PBEsol on HSE06 geometries run on diamond-cubic Ge (Fd-3m), Bi on Ge's site next to S on Ge's site, at the measured lattice, charge 0, spin 1/2, about Cs symmetry, nucleus: Ge with 4 Ge at 2.45 Å, 6.22 Å from the atom with the most spin (remark: this charge is never the stable one; sensitive to the k-mesh; the isotropic part lacks core polarization) finished: ⁷³Ge isotropic HF parameter a = -9.85 MHz, uniaxial part (A∥ − A_iso)/2 of the Ge-73 hyperfine tensor = -0.27 MHz
PBEsol on HSE06 geometries run on α-quartz germanium oxide (P3121, No. 152), germanium-site aluminum complexed with germanium-site silicon, charge 0, spin 1/2, about C1 symmetry, nucleus: Ge with 4 O at 1.72 to 1.82 Å, 1.82 Å from the atom with the most spin (remark: HSE06, which gave the structure, may spread the hole too far; the isotropic part lacks core polarization) finished: ⁷³Ge isotropic HF parameter a = 11.6 MHz, uniaxial part (A∥ − A_iso)/2 of the Ge-73 hyperfine tensor = 0.25 MHz
DD-PBE0 on HSE06 geometries run on zinc-blende GeSi (F-43m, No. 216), silicon-site cobalt, an ordered alloy, charge -1, spin 1, about Cs symmetry, nucleus: Ge with 3 Si at 2.39 to 2.41 Å and 1 Co at 2.41 Å, 2.41 Å from the atom with the most spin (remark: rough, as it's sensitive to the k-mesh; the isotropic part lacks core polarization) finished: ⁷³Ge isotropic HF parameter a = 10.6 MHz, uniaxial part (A∥ − A_iso)/2 of the Ge-73 hyperfine tensor = 2.94 MHz